First-principles data

DFT-r2SCAN run on single F atom inserted into amorphous Ta₅₀Si₂₀N₃₀, averaged over supercells, most stable site in each (remark: a most stable site has a host atom moved to another place, and a lower one may have been missed; a learned potential made the glass) finished: d_min(F–host) = 2.12 angstrom, CN of F = 3